Simulation summary

Task: estimate the DFT (PBEsol) result for a neutral Pd monovacancy (11-fold site) in Ge1 Pd6 Si2 in P31m (27 atoms per supercell).
Answer: density of states within about 0.4 eV of the Fermi energy 0.224 states/eV per atom

Q: What does DFT-LDA give for SiSn in R-3m?
A: The density of states within about 0.4 eV of the Fermi energy is 0.234 states/eV per atom.

Task: estimate the DFT (PBEsol) result for B substituting for C in alpha-Ta2C in P-3m1 (1 in 9).
Answer: density of states within about 0.4 eV of the Fermi energy 0.312 states/eV per atom

Task: estimate the DFT (PBEsol) result for neutral Nb on the Pt site in Nb2 Pt1 Ru1 in P4/mmm (32 atoms per supercell).
Answer: density of states within about 0.4 eV of the Fermi energy 0.775 states/eV per atom

Task: estimate the DFT (PBE) result for a Cr substitutional on W in tetragonal WSi₂ (1 of 9 replaced).
Answer: density of states within about 0.4 eV of the Fermi energy 0.139 states/eV per atom

Task: estimate the DFT (PBEsol) result for LiZn3 in P63/mmc.
Answer: density of states within about 0.4 eV of the Fermi energy 0.240 states/eV per atom

Q: What does DFT (PBE) give for a Sn substitutional on Sb in As1 Ga1 In1 Sb1 in P3m1 (doped with 25% tin)?
A: The density of states within about 0.4 eV of the Fermi energy is 0.194 states/eV per atom.

Q: What does PBE+rVV10L give for orthorhombic IrSi?
A: The density of states within about 0.4 eV of the Fermi energy is 0.387 states/eV per atom.

Q: What does TPSS give for a neutral Ge vacancy (site 2 of 5) in SnGe5Si2 in R3m (32-atom cell)?
A: The density of states within about 0.4 eV of the Fermi energy is 0.180 states/eV per atom.

Q: What does DFT (PBE) give for a Mo substitutional on W in Ge1 Si1 W1 in I4mm (1 of 9 replaced)?
A: The density of states within about 0.4 eV of the Fermi energy is 0.209 states/eV per atom.

Q: What does DFT (PBEsol) give for a neutral vanadium monovacancy (next to 2 Ni, 8 Pt and 2 V) in Ni1 Pt1 V1 in Pmmm (36 atoms per supercell)?
A: The density of states within about 0.4 eV of the Fermi energy is 0.901 states/eV per atom.

Q: What does AM05 give for a Cl substitutional on O (next to 1 Ir and 2 Nb) in Ir2 Nb1 O8 V1 in Pmmm (1 of 16 replaced)?
A: The density of states within about 0.4 eV of the Fermi energy is 0.449 states/eV per atom, the spin polarisation in the vicinity of the Fermi level is 25.37 %, the total magnetic moment per cell is 1.236 Bohr magnetons and the maximum site-projected spin moment is 0.813 Bohr magnetons.

Task: estimate the DFT (PBE) result for Ge1 Si3 Sn4 in Pm.
Answer: density of states within about 0.4 eV of the Fermi energy 0.121 states/eV per atom

Q: What does r2SCAN meta-GGA give for neutral Mn on the Zn site in Mn1 Zn1 in Pm3̄m (32 atoms per supercell)?
A: The density of states within about 0.4 eV of the Fermi energy is 0.538 states/eV per atom, the spin polarisation in the vicinity of the Fermi level is -30.44 %, the total magnetic moment per cell is 54.64 Bohr magnetons and the maximum site-projected spin moment is 3.560 Bohr magnetons.

Task: estimate the r2SCAN meta-GGA result for La1 Ni2 Si1 in R3̄m.
Answer: density of states within about 0.4 eV of the Fermi energy 0.672 states/eV per atom

Task: estimate the WC result for an O substitutional on C (next to 3 Nb and 3 Zr) in C3 Nb2 Zr1 in P3̄m1 (doped with 16.7% oxygen).
Answer: density of states within about 0.4 eV of the Fermi energy 0.345 states/eV per atom

Task: estimate the LAK result for Al2 Ir1 Mg1 in Fm3̄m.
Answer: density of states within about 0.4 eV of the Fermi energy 0.222 states/eV per atom

Task: estimate the vdW-DF-cx result for C5 Hf4 Ti1 in C2/m.
Answer: density of states within about 0.4 eV of the Fermi energy 0.154 states/eV per atom

Task: estimate the r2SCAN meta-GGA result for a Ta substitutional on Nb in Nb1 S1 in P6̄m2 (doped with 25% tantalum).
Answer: density of states within about 0.4 eV of the Fermi energy 0.573 states/eV per atom

Q: What does DFT (PBEsol) give for CuVSSe in Pmm2?
A: The density of states within about 0.4 eV of the Fermi energy is 0.455 states/eV per atom, the spin polarisation in the vicinity of the Fermi level is 91.67 %, the Hill shear modulus is 15.45 GPa, the modulus of elasticity (Hill average) is 43.67 GPa, the maximum site-projected spin moment is 1.817 Bohr magnetons and the polycrystalline Poisson's ratio ν (Hill average) is 0.414.

Q: What does r2SCAN meta-GGA give for an Al substitutional on Si in Ge1 Si1 Ta6 in Pm3̄ (1 of 4 replaced)?
A: The density of states within about 0.4 eV of the Fermi energy is 0.895 states/eV per atom.

Q: What does DFT (PBE) give for Br1 P1 Ti2 in P6̄m2 (remark: doubtful: the average over energy may be far from the value at the Fermi level itself, and can even change the other way)?
A: The density of states within about 0.4 eV of the Fermi energy is 0.531 states/eV per atom.

Q: What does DFT (PBEsol) give for Ge1 Si1 Ti1 in F222?
A: The density of states within about 0.4 eV of the Fermi energy is 0.376 states/eV per atom.

Q: What does r2SCAN+rVV10 give for a Pb substitutional on Ga (6-fold site) in Ga1 In1 Sb2 in Cm (1 of 8 replaced)?
A: The density of states within about 0.4 eV of the Fermi energy is 0.383 states/eV per atom.

Q: What does DFT-LDA give for a neutral Co self-interstitial in fluorite-type CoSi₂ (24 atoms per supercell)?
A: The density of states within about 0.4 eV of the Fermi energy is 0.342 states/eV per atom.

Task: estimate the DFT (PBE) result for the (100) facet of Li2 Mg1 in Cmcm (9.8 Å slab).
Answer: density of states within about 0.4 eV of the Fermi energy 0.534 states/eV per atom

Q: What does AM05 give for an Al substitutional on Ge in full-Heusler LiPd₂Ge (doped with 12.5% aluminum)?
A: The density of states within about 0.4 eV of the Fermi energy is 0.451 states/eV per atom.

Task: estimate the DFT (PBEsol) result for quaternary Heusler VFeCoAl.
Answer: density of states within about 0.4 eV of the Fermi energy 0.879 states/eV per atom, spin polarisation in the vicinity of the Fermi level 41.53 % and maximum site-projected spin moment 0.607 Bohr magnetons

Q: What does SCAN give for a neutral Sb monovacancy in cuprostibite (Cu₂Sb) (24 atoms per supercell)?
A: The density of states within about 0.4 eV of the Fermi energy is 0.308 states/eV per atom.

Task: estimate the DFT (PBEsol) result for Ge1 Si5 Ta3 in C2.
Answer: density of states within about 0.4 eV of the Fermi energy 0.301 states/eV per atom and ΔE_mix vs. P6222 TaSi₂ and P6222 TaGe₂ 10.50 meV per atom

Task: estimate the DFT (PBE) result for a free-standing 2D crystal of Pd1 S3 Se1 Ta2 Te2.
Answer: density of states within about 0.4 eV of the Fermi energy 0.257 states/eV per atom and mixing energy relative to isostructural PdTa₂S₃Se₃ and PdTa₂S₃Te₃ sheets 2.315 meV per atom

Q: What does optB88-vdW give for Bi substituting for Ta in TaWS4 in P-6m2 (1 in 4)?
A: The density of states within about 0.4 eV of the Fermi energy is 0.235 states/eV per atom.